First-principles data

## NbS (I41md)
r²SCAN results
remark: metallic, and in good metals electrons carry most of the heat
Wiedemann–Franz electronic thermal conductivity at 300 K: 20 W/(m·K)
B/G ratio: 1.84
longitudinal elastic wave velocity (v<sub>l</sub>): 7.01 km/s
shear-wave speed c<sub>s</sub>: 3.93 km/s
average sound velocity: 4.38 km/s
Debye temperature: 521 K
minimum lattice thermal conductivity: 1.3 W/(m·K)